α-cristobalite SiO2(101) with 4.9 single silanols per nm², reaction O-H* + Si(OMe)4 + H2O → O-Si(OMe)3* + MeOH + H2O (first ligand exchange), 1.63 nm² cell by RPBE//r2SCAN+rVV10 (remark: r2SCAN+rVV10 missed its lab check on barriers; the saddle covers only part of the step) -> E(TS) − E(adsorbed reactants) 1.47 eV, ΔE‡ relative to separated reactants 1.14 eV, backward activation energy from the adsorbed product complex 1.59 eV
adatom-reconstructed clean Si(111)-2×2, reaction Si(SiH3)4(g) → Si(SiH3)3* + SiH3* (dissociative adsorption; Si(SiH3)3 goes to the Si adatom and SiH3 to the Si rest atom) at an adatom and the nearest rest atom (bare Si and bare Si), 1.54 nm² cell by r2SCAN+rVV10 (remark: this method missed its lab check on barriers) -> surface reaction barrier from the adsorbed reactant, E_act 0.19 eV, apparent activation energy (TS relative to the separated reactants) -0.39 eV, ΔE‡_rev 2.04 eV, max(E_j − E_i) over all states i and later states j of the reaction path 0.19 eV